Computed values

| compound | space group | system | method | remark | result |
|---|---|---|---|---|---|
| NaCu₂H₂Se₂O₁₀ | C2/m | neutral hydrogen vacancy (VH), 34-atom supercell | PBEsol | - | net spin magnetization integrated over the cell 1 μB; highest spin moment of any atom 0.256 μB |
| CsNiBr3 | P63/mmc | neutral Ni vacancy, 30-atom cell | PBEsol | - | net spin magnetization integrated over the cell 8 μB; highest spin moment of any atom 1.261 μB |
| Ca₂CoTeO₆ | P2₁/c | neutral calcium-on-cobalt antisite (CaCo), 40-atom supercell | AM05+U | - | net spin magnetization integrated over the cell 8.998 μB; highest spin moment of any atom 2.773 μB |
| Cd₂HgSe₃ | R3 | gold replacing cadmium (AuCd) (site 1 of 2), sublattice concentration 1/8 | SCAN+rVV10 | doubtful | net spin magnetization integrated over the cell 0.482 μB; highest spin moment of any atom 0.112 μB |
| monoclinic MgWO₄ | - | iridium replacing tungsten (IrW), sublattice concentration 1/8 | BLYP | - | net spin magnetization integrated over the cell 3 μB |
| LiMnO₂ | Fddd | magnesium replacing lithium (MgLi), sublattice concentration 1/8 | r2SCAN | - | net spin magnetization integrated over the cell 1 μB; highest spin moment of any atom 4.168 μB |
| ordered GaAs₀.₈₇₅Sb₀.₁₂₅ | Pm | neutral gallium vacancy (VGa) (site 2 of 8), 32-atom supercell | r2SCAN+D3(BJ) | doubtful: the moment doesn't fit the electron count, so bands are partly filled on this k-mesh | net spin magnetization integrated over the cell 0.778 μB; highest spin moment of any atom 0.115 μB |
| Ca3MoO6 | R-3 | Ta substituting for Mo (site 2 of 2), 1 in 4 | r2SCAN | - | net spin magnetization integrated over the cell 1 μB; highest spin moment of any atom 0.125 μB |
| CsCdVCl₆ | P312 | neutral chlorine self-interstitial (Clᵢ), 27-atom supercell | PBEsol | - | net spin magnetization integrated over the cell 5 μB; highest spin moment of any atom 1.564 μB |
| Ba2CoSi2O7 | P-421m | Cu substituting for Co, 1 in 4 | vdW-DF2 | - | net spin magnetization integrated over the cell 10 μB; highest spin moment of any atom 2.574 μB |
| CsYSnCl₆ | P312 | selenium replacing chlorine (SeCl), x_Se = 16.7% | TM | - | net spin magnetization integrated over the cell 1 μB; highest spin moment of any atom 0.295 μB |
| SrLa₂O₄ | Fd-3m | phosphorus replacing oxygen (PO), sublattice concentration 1/16 | r2SCAN | - | net spin magnetization integrated over the cell 1 μB |
| orthorhombic CuGeO₃ | - | bromine replacing oxygen (BrO) (3-fold site), sublattice concentration 1/18 | rVV10 | not the ground state | net spin magnetization integrated over the cell 5 μB; highest spin moment of any atom 0.629 μB |
| kesterite Cu₂ZnSnSe₄ | - | cobalt replacing tin (CoSn), sublattice concentration 1/5 | r2SCAN+rVV10 | doubtful: the moment doesn't fit the electron count, so bands are partly filled on this k-mesh | net spin magnetization integrated over the cell 1.222 μB; highest spin moment of any atom 2.147 μB |
| LaTaN₂O | Pbcm | neutral tantalum vacancy (VTa), 40-atom supercell | r2SCAN+D3(BJ) | - | net spin magnetization integrated over the cell 5 μB; highest spin moment of any atom 0.775 μB |
| CsGaBr₄ | Pnma | neutral cesium vacancy (VCs), 24-atom supercell | DD-RSH-CAM | doubtful: differences from other cells or methods may come from unequal k-meshes, smearings or other settings | net spin magnetization integrated over the cell 1 μB; highest spin moment of any atom 0.205 μB |
| Sr₃SbBr₃ | Pm-3m | tin replacing antimony (SnSb), sublattice concentration 1/4 | B1WC | doubtful | net spin magnetization integrated over the cell 0.250 μB; highest spin moment of any atom 0.072 μB |
| RbZn₄P₃ | R-3m | neutral phosphorus vacancy (VP) (4-fold site), 32-atom supercell | HISS | doubtful | net spin magnetization integrated over the cell 0.500 μB; highest spin moment of any atom 0.051 μB |
| KNa₂Au₃As₂ | R-3m | neutral arsenic vacancy (VAs), 32-atom supercell | r2SCAN | doubtful | net spin magnetization integrated over the cell 0.306 μB; highest spin moment of any atom 0.010 μB |
| CaFeGaO₄ | Cmcm | neutral lithium at an interstitial site (Liᵢ), 28-atom supercell | N12 | doubtful | net spin magnetization integrated over the cell 0.244 μB; highest spin moment of any atom 3.709 μB |
| Y2VO5 | C2/c | In substituting for V, 1 in 4 | PBEsol | - | net spin magnetization integrated over the cell 2 μB; highest spin moment of any atom 0.522 μB |
| YNi₁₂ | I4/mmm | neutral oxygen at an interstitial site (Oᵢ), 26-atom supercell | PBEsol | doubtful | net spin magnetization integrated over the cell 10.66 μB |
| MnHg7S8 | P-4m2 | far pair | r2SCAN+rVV10 | - | net spin magnetization integrated over the cell 9.926 μB; highest spin moment of any atom 4.303 μB; energy of the pair relative to the two isolated defects 0.006 eV |
| wurtzite GaN | P6₃mc | chlorine replacing nitrogen (ClN), x_Cl = 5.56% | r2SCAN | doubtful | net spin magnetization integrated over the cell 0.182 μB; highest spin moment of any atom 0.007 μB |
| CaV2O5 | Pmmn | W substituting for V, 1 in 8 | PBEsol | doubtful | net spin magnetization integrated over the cell 0.079 μB; highest spin moment of any atom 0.832 μB |
| ordered InP₀.₃₇₅As₀.₆₂₅ | P3m1 | mercury replacing indium (HgIn) (site 3 of 8), sublattice concentration 1/24 | MS1 | doubtful: the moment doesn't fit the electron count, so bands are partly filled on this k-mesh | net spin magnetization integrated over the cell 0.524 μB; highest spin moment of any atom 0.036 μB |
| In₄Ga₂P₃As₃ | P-4m2 | neutral indium-on-arsenic antisite (InAs) (next to 4 Ga), 24-atom supercell | MS1 | doubtful | net spin magnetization integrated over the cell 0.222 μB; highest spin moment of any atom 0.036 μB |
| Mg2HgZnS4 | I-42m | Au substituting for Zn, 1 in 5 | PBEsol | - | net spin magnetization integrated over the cell 1 μB; highest spin moment of any atom 0.240 μB |
| LaSi2TaO8 | I-4 | neutral Si interstitial, 24-atom cell | r2SCAN+rVV10 | - | net spin magnetization integrated over the cell 0.000 μB; highest spin moment of any atom 0.498 μB |
| perovskite KTaO₃ | - | ruthenium replacing tantalum (RuTa), sublattice concentration 1/8 | BEEF-vdW | - | net spin magnetization integrated over the cell 3.001 μB; highest spin moment of any atom 1.806 μB |
| Zn3STe2 | P63mc | neutral H interstitial, 36-atom cell | r2SCAN+D4 | - | net spin magnetization integrated over the cell 1 μB; highest spin moment of any atom 0.121 μB |
| PbGe₂Br₆ | - | neutral bromine vacancy (VBr) (next to 2 Ge and 1 Pb) in a sheet, 27-atom supercell | LDA | doubtful | net spin magnetization integrated over the cell 0.492 μB; highest spin moment of any atom 0.052 μB |